Relaxed structures from a DFT study of the gas-phase protolysis WCl5 + H2O2 → W(OOH)Cl4 + HCl

They can include metastable forms and fragments. Learned potentials proposed many of the starting structures.

A free molecule (4 Cl, 1 H, 2 O and 1 W atoms, doublet), relaxed in ωB97X-D3(BJ):
8
pbc="F F F"
W 0.229 0.065 -0.47
Cl -0.185 -2.189 0.011
Cl 0.326 -0.378 -2.662
Cl 2.277 -0.101 0.431
Cl 0.515 2.307 -0.874
O -1.493 0.426 0.263
O -0.743 0.388 1.485
H -0.927 -0.518 1.816

The reactants' complex (5 Cl, 2 H, 2 O and 1 W atoms, doublet), relaxed in ωB97X-D3(BJ):
10
pbc="F F F"
W 0.456 -0.054 -0.838
Cl 0.534 2.071 -1.689
Cl 0.31 -2.134 0.25
Cl -1.647 -0.331 -1.575
Cl 2.147 0.475 0.617
Cl 1.663 -0.902 -2.51
O -1.535 -0.097 1.694
H -1.116 -0.967 1.504
O -0.713 0.788 0.943
H -0.099 1.15 1.605
